- monoclinic Au3BaSi2 [C2/m, monoclinic]: r2SCAN (remark: metallic, and in good metals electrons carry most of the heat) Pugh's ductility index (B/G) 2.73, longitudinal elastic wave velocity (vl) 3.46 km s⁻¹, shear-wave speed cs 1.72 km s⁻¹, vm 1.93 km s⁻¹, ΘD 203 K, theoretical minimum κL 0.48 W/mK
- monoclinic Mo2Cs3O8H [C2/m, monoclinic]: r2SCAN enthalpy of formation -2.13 eV atom⁻¹